First-principles data

Si(100)-2×1 saturated with one OH and one H per dimer (OH groups aligned on one side of the row), band of the Si-O stretch of O bonded to Mo and Si (mixed with the Mo-O stretch of O bonded to Mo and Si; one mode per cell) at the reacting site after the step O-H* + MoO2Cl2 → O-MoO2Cl* + HCl, 1.2 nm² cell / r2SCAN+rVV10 (remark: the product may have lower forms) / harmonic wavenumber 870 cm-1 / harmonic wavenumber with D in place of H 871 cm-1
Sn interstitial in a-TiO2, Fermi level at mid-gap / PBEsol on r2SCAN geometries (remark: not checked against measurements; a learned potential made the glass) / most stable charge state 4 e
amorphous In2O3, In atom (bonded to 6 O; 3.63 Å from the defect) at an O vacancy with one H 2.5 Å away (charge -1; as H on metal; the missing O was bonded to 3 In; the metals nearest to the vacant site are In at 1.7 Å, In at 2.0 Å, In at 2.5 Å, In at 3.3 Å and In at 4.0 Å) / HSE06 on r2SCAN geometries (remark: such values missed their lab check, which had only other elements; a learned potential made the glass; it may ionize in a larger cell; metals trap two of the electrons, and in HSE06 such forms are almost never as stable as charge +1) / quadrupole coupling C_Q of ¹¹⁵In -200 MHz
(111) face of bare iridium, ordered monolayer of the carboxylic acid C3H6O2 (R-COOH → RCOO* + ½ H2, R = ethyl), 5.24 molecules per nm², 1 per cell / optB88-vdW on rev-vdW-DF2 geometries (remark: not checked against measurements; a thicker slab probably binds a little more strongly) / reaction energy per molecule (from the uncoated surface and the gas, negative if favourable) -1.08 eV
Co (space group P63/mmc, #194), under a constant hydrostatic pressure of 4 GPa, in tension along [0001], other stresses relaxed, stress and strain counted from the hydrostatic state / DFT (PBEsol) (remark: past the first instability in PBEsol) / shortest Co-Co distance (among the unstrained crystal's neighbours, at the highest stress) 2.36 Å / longest Co-Co distance (among the unstrained crystal's neighbours, at the highest stress) 2.86 Å
ordered Hf0.5Zr0.5O2 (space group Pc, #7), Pt_Hf, polar orthorhombic phase, Hf and Zr in alternate (001) planes, charge +1, spin 1/2, about C1 symmetry, nucleus: Zr with 7 O at 2.01 to 2.38 Å, 2.38 Å from the atom with the most spin / HSE06 hybrid DFT (remark: hardly checked against measurements for such a metal; the isotropic part is numerically unsure by about 3 MHz; the isotropic part lacks core polarization) / principal ⁹¹Zr hyperfine value (smallest in size) 5.67 MHz / principal ⁹¹Zr hyperfine value (middle in size) 5.98 MHz / principal ⁹¹Zr hyperfine value (largest in size) 6.69 MHz
amorphous In-Zn oxide (In:Zn = 2:1), Zn atom (bonded to 4 O; 2.86 Å from the defect) at interstitial H (charge -1; as H on metal; nearest metals In at 1.8 Å, In at 1.9 Å, Zn at 2.9 Å, In at 3.0 Å and In at 3.2 Å) / r2SCAN meta-GGA (remark: such values missed their lab check; a learned potential made the glass; usually not the lowest form at this charge) / quadrupole coupling C_Q of ⁶⁷Zn -22.7 MHz / field-gradient asymmetry η 0.15
hydroxylated α-cristobalite SiO2(101) with 4.9 single silanols per nm², reaction O-Co(iPr-amd)* + H2 → O-CoH* + HiPr-amd (co-reactant's ligand exchange; following O-H* + Co(iPr-amd)2 → O-Co(iPr-amd)* + HiPr-amd; the grafted Co is bonded to one O and one OH of the surface; iPr-amd = N,N'-diisopropylacetamidinato), 1.63 nm² cell / transition-state theory on RPBE//r2SCAN+rVV10 (remark: r2SCAN+rVV10 missed its lab check on barriers; the reference surface isn't in its lowest form; the reference surface relaxed to a lower form) / log10 of the rate of crossing the barrier in s⁻¹ (from the gas at 1 Torr, per free site, 100 °C) -5.7 / log10 of the rate of crossing the barrier in s⁻¹ (from the gas at 1 Torr, per free site, 200 °C) -3.7 / log10 of the rate of crossing the barrier in s⁻¹ (from the gas at 1 Torr, per free site, 300 °C) -2.4 / log10 of the rate of crossing the barrier in s⁻¹ (from the gas at 1 Torr, per free site, 400 °C) -1.5
SiF4(ads) → SiF3(ads) + F(ads) on Mo3Si(110) (Si termination, Si precoverage 14.8 nm⁻²), 1.35 nm² cell / harmonic transition-state theory on RPBE//rev-vdW-DF2 (remark: the layer has a lower arrangement that the search missed) / log10 of the reaction probability per collision from the gas (300 °C) -17.2
reaction RhO(EtCp)* → Rh(EtCp)* + O* on Rh(100) / RPBE//rev-vdW-DF2 (remark: this method puts whole depositions too far uphill; a bond is so stretched that an adsorbate may be little more than its pieces) / reaction energy (each species adsorbed separately) -0.73 eV
aqueous [Y(C4H5O6)(H2O)6]²⁺, dodecahedral, singlet, ligand bound by 1 alcohol OH and 1 carboxyl O, protonated at alcohol O, carboxyl O and coordinated alcohol O; ligand, in any protonation state: L-tartrate / ωB97M-V/SMD//B3LYP-D4 with 12 explicit outer waters / total intrinsic atomic orbital charge on the outer waters 0.51 e
monoclinic HfO2, In_Hf-H_i complex, net spin 1 μB at charge -1 and 0 μB at charge -2, in a metastable form at charge -1 / r2SCAN meta-GGA (remark: one charge is never the lowest (negative U); the pair isn't bound at some charges; such energies were too low in their lab check) / vertical emission energy if radiative (electron capture at charge -1) 0.33 eV / vertical photoionization energy (electron release from charge -2) 3.91 eV
α-Al2O3, H_i, charge -1 / PBEsol (partly with r2SCAN force constants) + T-matrix (remark: not checked against measurements; the defect's scattering is probably a little low; a charged defect's resonance can depend on the cell's size) / lowest resonant phonon-scattering frequency (sharp or broad, from the scattering phase shifts) 7.0 THz
InP, Si_P, charge 0, spin 1/2, about Cs symmetry, nucleus: P with 4 In at 2.56 to 2.57 Å, 4.2 Å from the atom with the most spin, mean of 2 alike / PBEsol on HSE06 geometries (remark: sensitive to the k-mesh) / net spin on the atom (in its Voronoi cell) 0.043 electrons
O vacancy near the amorphous La2O3/amorphous SiO2 interface, 2.4 Å into the amorphous La2O3 from interface 1, total charge 0, reaction: the O vacancy + H2 → 2 H on its cations / r2SCAN meta-GGA (remark: one path at one site in one model; the start was held apart, and is no minimum; a lower spin state wasn't relaxed; not checked against measurements) / reaction energy (final less initial state) -1.66 eV
wurtzite GaN (space group P63mc), Au on Ga's site, charge -1, spin 1/2, about C3v symmetry, nucleus: Ga with 4 N at 1.95 to 1.96 Å, 5.19 Å from the atom with the most spin / PBEsol on HSE06 geometries / quadrupole coupling eQVzz/h of ⁶⁹Ga 4.31 MHz / net spin on the atom (in its Voronoi cell) 0.001 electrons
rutile TiO2 (space group P42/mnm), Os on Ti's site, net spin 1 μB at charge +3 and 2 μB at charge +2 / r2SCAN meta-GGA (remark: depends on the cell's size; from an extrapolated curve; such barriers missed their lab check, and real ones can be far lower) / classical capture barrier from the configuration-coordinate curves (electron capture at charge +3) 0.34 eV
beta-N4Si3, Ge_Si-V_N complex, charge +3, on the N site with 3 Si at 1.73 Å, atom: Si with 3 N at 1.66 Å, 2.4 Å from the defect / r2SCAN ΔSCF (remark: such values missed their lab check; the frozen core may make Si's shifts 10 to 20% too large) / core-level Si 2p binding-energy shift (relative to the perfect crystal) 2.09 eV / initial-state part of the Si 2p shift (relative to the perfect crystal) 2.21 eV / final-state (screening) part of the Si 2p shift (relative to the perfect crystal) -0.12 eV
(110) surface of germanium with every outermost atom terminated by a single fluorine atom, etch step (*Ge)(*GeF)GeF2 + HF(g) → (*Ge)GeF3 + *GeHF (HF breaking the Ge-Ge chain bond; once the site has reacted with 1 F2), 1.36 nm² cell / transition-state theory on r2SCAN+rVV10 (remark: this method missed its lab check on barriers) / log10 of the rate of crossing the barrier in s⁻¹ (from the gas at 1 Torr, per free site, 25 °C) -12.5 / log10 of the rate of crossing the barrier in s⁻¹ (from the gas at 1 Torr, per free site, 250 °C) -5.7 / log10 of the rate of crossing the barrier in s⁻¹ (from the gas at 1 Torr, per free site, 600 °C) -2.0 / log10 of the rate constant of crossing the barrier in s⁻¹ (from the adsorbed state, 25 °C) -9.9 / log10 of the rate constant of crossing the barrier in s⁻¹ (from the adsorbed state, 250 °C) -0.1 / log10 of the rate constant of crossing the barrier in s⁻¹ (from the adsorbed state, 600 °C) 5.1
Si vacancy near the pseudomorphic Si/Si0.75Ge0.25(001) interface, 2.1 Å into the Si0.75Ge0.25 from interface 1, at a site bonded to 4 Si, Fermi level at the VBM of Si0.75Ge0.25, against Si / HISS (remark: one site in one model; a nearby site is lower; a lower state of another sort isn't counted; not checked against measurements) / formation energy (charge +2) 4.62 eV / formation energy (charge +1) 4.59 eV / formation energy (charge 0) 4.92 eV / formation energy (charge -1) 5.53 eV
clean (0001) surface of Ti, reaction TiCl4 → TiCl3* + Cl* (dissociative adsorption), 1.19 nm² cell / RPBE//r2SCAN+rVV10 (remark: r2SCAN+rVV10 missed its lab check on barriers; its electronic state is in doubt; other bonds change too; r2SCAN+rVV10's magnetism here may be an artefact) / transition-state energy (relative to the separated reactants) -3.20 eV / reverse barrier (largest rise from a minimum to a saddle) 0.50 eV
the reaction Si2H6* → SiH3SiH2* + H* on Si-terminated C54-TiSi2(111) precovered with 3.9 (Cp) per nm², 1.82 nm² cell / harmonic transition-state theory on RPBE//rev-vdW-DF2 (remark: the layer has a lower arrangement that the search missed; the saddle has no imaginary mode on a rigid slab; getting through the layer probably has a higher barrier) / log10 of the reaction probability per collision from the gas (300 °C, if the layer doesn't block it) -18.5
a-InGaO (In:Ga = 1:2), Ga atom (bonded to 5 O; 3.41 Å from the defect) at an O vacancy holding one H (charge +1; as H on metal; the missing O was bonded to 1 In and 3 Ga; nearest metals Ga at 1.9 Å, Ga at 1.9 Å, Ga at 2.2 Å, In at 2.3 Å and Ga at 3.4 Å) / HSE06 on r2SCAN geometries (remark: such values missed their lab check; a learned potential made the glass) / quadrupole coupling C_Q of ⁷¹Ga -19.5 MHz
reaction NiCp(NO)* → Ni(Cp)* + NO* on Al-terminated NiAl(100) / optB88-vdW//rev-vdW-DF2 (remark: the same calculation in rev-vdW-DF2 missed its lab check; an adsorbate's ring lies on the surface, and has nearly left its metal; it probably has a faster way to split; no saddle, as the path falls straight to the products; the top lies below the separated reactants or products) / energy of the proposed path's top above the adsorbed reactant -0.02 eV
clean GaAs(110), etch step *GaBr + Br2(g) → *GaBr-Br + Br (on 1 As), where Br is shared with Ga (Br2 splitting its Br-Br bond; once the site has reacted with 1 Br2), 1.35 nm² cell / RPBE//r2SCAN+rVV10 (remark: not checked against measurements; a barrierless path may exist; a higher saddle may lie on the way; a lower path may exist; the molecule first splits at other atoms; the saddle covers only a later part of the step; the saddle covers only part of the step) / reverse barrier 0.28 eV
wurtzite-type Zn0.67Mg0.33O containing 4.17 at.% substitutional selenium on an anion basis, stress-free, one quasi-random Zn32Mg16O46Se2 cell / r2SCAN+rVV10 / density 4.850 g/cm³ / effective polar phonon frequency (perpendicular to c) 429 cm-1 / effective polar phonon frequency (along c) 392 cm-1
O-site F in amorphous Ga-Zn mixed oxide ([Ga]:[Zn] = 1:1), at an O site originally bonded to Ga at 1.85 Å, Ga at 1.89 Å, Zn at 2.12 Å, Zn at 2.25 Å, Fermi level at the conduction band minimum, against ½F2 and ½O2 / HSE06 (relaxed in HSE06) (remark: a learned potential made the glass; not checked against measurements; one site in one model) / formation energy (charge +1) -0.04 eV / formation energy (charge -1) 0.35 eV
a-InGaO (In:Ga = 2:1), In atom (bonded to 6 O; 3.82 Å from the defect) at an O vacancy holding one H (charge +1; as H on metal; the missing O was bonded to 3 In and 1 Ga; nearest metals In at 2.2 Å, In at 2.2 Å, In at 2.2 Å, Ga at 2.3 Å and Ga at 4.0 Å) / r2SCAN meta-GGA (remark: not checked against measurements; a learned potential made the glass; without the cell's charged background, about 0.2 eV higher per unit of positive charge; with the core hole its sign may differ) / initial-state In 1s binding-energy shift (relative to its element's mean in the defect-free film) -0.22 eV / initial-state In 1s binding-energy shift (relative to the same atom without the defect) 0.06 eV
amorphous InGaZnO4 with an amorphous Al2O3 overlayer, In atom (bonded to 5 O at 2.04 to 2.32 Å; 3.2 Å from the defect's centre; 0.9 Å into the amorphous InGaZnO4 from the interface) at an O vacancy with added N (charge +4; spin moment 1 μB; 3.4 Å into the amorphous InGaZnO4 from the interface) in a stack / r2SCAN ΔSCF on HSE06 geometries (remark: atoms' shifts narrowly missed their lab check; one small model of the interface; the mean of any spin-split line; includes a wider rearrangement of the stack; an unsure alignment; atoms move off their sites; the defect has rebonded away from its first site) / core-level In 3d binding-energy shift (relative to the mean line inside the amorphous InGaZnO4 without the defect) 1.23 eV
a-GaZnO (Ga:Zn = 5:1), O atom (bonded to 2 Ga and 1 Zn; 2.55 Å from the defect) at an O vacancy (charge 0; the missing O was bonded to 2 Ga and 1 Zn; nearest metals Ga at 1.2 Å, Ga at 1.6 Å, Zn at 2.5 Å, Ga at 3.1 Å and Ga at 3.3 Å) / r2SCAN meta-GGA (remark: not checked against measurements; a learned potential made the glass; with the core hole its sign may differ) / initial-state O 1s binding-energy shift (relative to its element's mean in the defect-free film) -0.10 eV / initial-state O 1s binding-energy shift (relative to the same atom without the defect) 0.14 eV
Mn at the coincidence interface of Ir(111) with TiN(001), one solute atom per 1.02 nm², matched at 16:11 surface cells, rotated by 4.3°, TiN strained by 3.6% and 0.3% / DFT (PBEsol) (remark: the same calculation in r2SCAN missed its lab check; an idealized interface, with no sites tried inside the TiN) / Rice-Wang change in the work of separation per solute atom (negative if embrittling) (solute on the TiN fracture surface) 3.23 eV
a-InGaO (In:Ga = 1:1), In atom (bonded to 6 O at 2.13 to 2.28 Å), defect-free, quenched sample 7 / HSE06 on r2SCAN geometries (remark: such values missed their lab check, which had only other elements; a learned potential made the glass) / quadrupole coupling C_Q of ¹¹⁵In 136 MHz